Calculated properties

crystal; space group; method; remark; energy of mixing from SrAuZn3 and SrAuSi3 in the I4mm structure [meV/atom]
Sr2Au2ZnSi5; Amm2; LDA; doubtful; 19.91